gaseous RhH(OAc)2 (name: bis(acetato)hydridorhodium) was studied in ωB97X-D3(BJ), where its Rh(center)–H(ligand) distance equals 1.487 Å, its Rh(center)–O(ligand) distance equals 2.058 Å, its angle subtended at Rh by H and O equals 91 °, its smallest oxygen–rhodium–oxygen angle equals 63 ° and its largest O–Rh–O bond angle equals 178 °.